formula, space group, system, theory, median energy of optical excitations [eV]
PbGe3Te4, R3m, at 2 GPa, r2SCAN, 2.084
AgAlSe2 (silver aluminum selenide), P-4m2, -, PBEsol, 4.829
LaAlTa2O8, P2, -, PBEsol, 8.040
rhombohedral Ba2BiTaO6, -, -, PBEsol, 6.404
NiAs-type barium oxide, P63/mmc, -, r2SCAN, 8.053
argyrodite Li6PO5Cl, -, -, PBEsol, 10.51
KTaF6 (potassium hexafluorotantalate), R-3m, -, r2SCAN, 12.55
InSe, Pnnm, -, PBEsol, 2.987